Sc3Ga in Immm by SevenNet-0 (machine-learned potential) -> minimum optical phonon frequency ω_min at the Γ point (imaginary modes negative) 61.21 cm⁻¹
monoclinic Hg1 Pb2 Se4 Zn1 in Pm by PET-OMat-S (machine-learned potential) -> minimum optical phonon frequency ω_min at the Γ point (imaginary modes negative) 19.20 cm⁻¹
LiVRuSi in F-43m by SG4 -> minimum optical phonon frequency ω_min at the Γ point (imaginary modes negative) 253.3 cm⁻¹
rhombohedral Ba2 Ga2 Mn1 O6 in R-3m by SevenNet-l3i5 (machine-learned potential) -> minimum optical phonon frequency ω_min at the Γ point (imaginary modes negative) -113.4 cm⁻¹
KBa2PtO6 in P4/mmm by SevenNet-0 (machine-learned potential) -> minimum optical phonon frequency ω_min at the Γ point (imaginary modes negative) -93.08 cm⁻¹
orthorhombic Co4 Fe3 Ni5 in Pmm2 by PET-OMat-S (machine-learned potential) -> minimum optical phonon frequency ω_min at the Γ point (imaginary modes negative) 113.9 cm⁻¹
cubic Al1 Pd3 in Fm-3m by MEAM (force field) -> minimum optical phonon frequency ω_min at the Γ point (imaginary modes negative) 200.7 cm⁻¹
orthorhombic Cs1 H4 Rb1 Sr1 in Cmcm by GGA-PBEsol -> minimum optical phonon frequency ω_min at the Γ point (imaginary modes negative) -102.1 cm⁻¹
tetragonal Br1 Cl2 Cu4 I1 in I-4 by PET-OMAD-S+D3(BJ) (machine-learned potential) -> minimum optical phonon frequency ω_min at the Γ point (imaginary modes negative) 40.51 cm⁻¹
orthorhombic Fe6 Ni1 Pd5 in Immm by GGA-PBEsol -> minimum optical phonon frequency ω_min at the Γ point (imaginary modes negative) 106.9 cm⁻¹
orthorhombic Co1 Mn1 Pt1 V1 in Pmmm by DFT-LDA -> minimum optical phonon frequency ω_min at the Γ point (imaginary modes negative) 133.7 cm⁻¹
trigonal Al1 C1 Ti1 W1 in P-3m1 by PET-OMat-S (machine-learned potential) -> minimum optical phonon frequency ω_min at the Γ point (imaginary modes negative) 79.38 cm⁻¹
monoclinic C5H8N4O4 in Cc, at 2 GPa by r²SCAN+D3(BJ) -> minimum optical phonon frequency ω_min at the Γ point (imaginary modes negative) 70.38 cm⁻¹
tetragonal Bi5 Eu2 In1 in I4/mmm by r²SCAN (remark: not the ground state) -> minimum optical phonon frequency ω_min at the Γ point (imaginary modes negative) 30.01 cm⁻¹
orthorhombic Fe1 Mn1 Se3 in Cmc2_1 by SevenNet-l3i5 (machine-learned potential) -> minimum optical phonon frequency ω_min at the Γ point (imaginary modes negative) 83.83 cm⁻¹
K2UF6 in P-62m by GGA-PBEsol -> minimum optical phonon frequency ω_min at the Γ point (imaginary modes negative) 65.49 cm⁻¹
tetragonal Co5 Fe1 Mg2 in I4/mmm by MACE-MPA-0 (machine-learned potential) -> minimum optical phonon frequency ω_min at the Γ point (imaginary modes negative) 106.0 cm⁻¹
trigonal Mo2 S1 Se3 in P3m1 by r²SCAN+D3(BJ) -> minimum optical phonon frequency ω_min at the Γ point (imaginary modes negative) 27.52 cm⁻¹
trigonal Bi2 O6 Ra1 in P-31m by GGA-PBEsol -> minimum optical phonon frequency ω_min at the Γ point (imaginary modes negative) 70.07 cm⁻¹
cubic Co2 Nb1 Pb1 in Fm-3m by GGA-PBEsol -> minimum optical phonon frequency ω_min at the Γ point (imaginary modes negative) 88.78 cm⁻¹, reflectance at 589 nm 55.39 %, n(589 nm) 4.655, Im(ñ) at 589 nm 3.124, n(193 nm) 1.649
rhombohedral H1 S2 V1 in R3m by rVV10 -> minimum optical phonon frequency ω_min at the Γ point (imaginary modes negative) 233.6 cm⁻¹
tetragonal Al4 As3 In1 Sb2 in I-4m2 by DFT-LDA -> minimum optical phonon frequency ω_min at the Γ point (imaginary modes negative) 50.94 cm⁻¹
C9H8INO2S in P-1, at 6 GPa by rVV10 (remark: doubtful: the cell isn't fully relaxed) -> minimum optical phonon frequency ω_min at the Γ point (imaginary modes negative) 59.85 cm⁻¹
cubic As1 Rh1 Th1 in F-43m by MACE-MPA-0 (machine-learned potential) -> minimum optical phonon frequency ω_min at the Γ point (imaginary modes negative) 139.9 cm⁻¹
rhombohedral I2 La2 Sn1 in R-3m by PET-OMat-S+D3(BJ) (machine-learned potential) -> minimum optical phonon frequency ω_min at the Γ point (imaginary modes negative) 53.39 cm⁻¹
orthorhombic B1 In5 P5 Sb1 in Pmm2 by MACE-MPA-0 (machine-learned potential) -> minimum optical phonon frequency ω_min at the Γ point (imaginary modes negative) -111.3 cm⁻¹
rhombohedral Cd1 Hg3 Se2 Te2 in R3m by Stillinger-Weber (force field) -> minimum optical phonon frequency ω_min at the Γ point (imaginary modes negative) 29.06 cm⁻¹
F1 I1 Pb1, 2D sheet by GGA-PBEsol -> minimum optical phonon frequency ω_min at the Γ point (imaginary modes negative) 38.49 cm⁻¹
tetragonal Ir4 Mn3 in I4/mmm by MACE-MPA-0 (machine-learned potential) -> minimum optical phonon frequency ω_min at the Γ point (imaginary modes negative) 58.57 cm⁻¹
Nb1 S2, 2D sheet by GGA-PBEsol -> minimum optical phonon frequency ω_min at the Γ point (imaginary modes negative) 229.9 cm⁻¹
monoclinic C3H6NSb in C2/c, at 2 GPa by r²SCAN+D3(BJ) -> minimum optical phonon frequency ω_min at the Γ point (imaginary modes negative) 36.89 cm⁻¹
cubic Ir1 Pd7 in Fm-3m by GGA-PBEsol -> minimum optical phonon frequency ω_min at the Γ point (imaginary modes negative) 104.1 cm⁻¹